AsCd4ClSe2 in Pm, no. 6
functional: r²SCAN+rVV10
conduction-band effective mass: 0.10 m0

Ga3Ta in I4/mmm, no. 139
functional: PBEsol
calculated density: 10.52 g/cm^3
electronic DOS g(E_F): 0.20 per eV per atom

Cs4Br9Cl3 in R3m
functional: HSE06
calculated direct gap E_g^dir: 3.33 eV

BaGe2S5 in Fd-3m, no. 227
functional: HSE06
calculated E_gap: 3.36 eV

C4LiNiSc2 in Immm, no. 71
functional: r2SCAN
calculated density: 3.98 g/cm^3
energy relative to competing phases: 93 meV/atom
cohesive energy: 5.89 eV atom⁻¹
electronic DOS g(E_F): 0.18 per eV per atom

Cl6MgRbSb in F-43m, no. 216
functional: r²SCAN+rVV10
calculated density: 2.75 g/cm^3
energy relative to competing phases: 113 meV/atom
cohesive energy: 3.14 eV atom⁻¹

LiCa4B3N6 in Im-3m
functional: r2SCAN
clamped-ion permittivity ε_∞ computed with the r2SCAN functional: 4.10

NiPdH2 in Fdd2
functional: r2SCAN
calculated density: 9.15 g/cm^3
cohesive energy: 3.35 eV atom⁻¹
electronic DOS g(E_F): 0.297 per eV per atom

AgBe2P3Zn2 in R-3m, no. 166
functional: r2SCAN
total magnetic moment per atom: 0.00 μB per atom

InS3Y in R-3, no. 148
functional: r²SCAN+rVV10
heat of formation: -1.55 eV atom⁻¹

ordered BiI2.5Cl0.5 in Cm, no. 8
functional: r²SCAN+rVV10
total magnetic moment per atom: 0.00 μB per atom

Ga4Li5 in P-3m1, no. 164
functional: r²SCAN, from the Fermi surface
average plasma frequency ω_p: 4.77 eV